Simulation summary

Q: What does r2SCAN molecular dynamics give for one impact of a neutral 5 eV Cl atom on Si(100)-(2×1), with one F on each dimer atom (incident along the normal, aimed at a point 0.1 Å from the highest Si atom, on a line that passes 0.59 Å from F 1.5 Å above the top and 0.10 Å from Si at the top, slab at 0 K) (remark: one trajectory, not a mean)?
A: The largest depth attained by Cl along the inward normal from the uppermost host atom (negative above it) is -0.60 Å, the closest approach d_min of the incident particle to any F atom is 1.79 Å, the closest approach d_min of the incident particle to any Si atom is 2.00 Å, the maximum Si recoil energy in the slab is 2.42 eV and the maximum F recoil energy in the slab is 3.07 eV.

Task: estimate the r2SCAN molecular dynamics result for one impact of a neutral 5 eV Cl atom on SiO2 (amorphous, 1.4 free OH/nm²) (incident along the normal, aimed at a point 0.1 Å from the highest Si atom, on a line that passes 1.28 Å from O at the top and 1.96 Å from H 0.1 Å above the top, slab at 0 K) (remark: one trajectory, not a mean; a learned potential made the glass).
Answer: largest depth attained by Cl along the inward normal from the uppermost host atom (negative above it) -0.78 Å, closest approach d_min of the incident particle to any H atom 2.19 Å, closest approach d_min of the incident particle to any O atom 1.94 Å and closest approach d_min of the incident particle to any Si atom 1.90 Å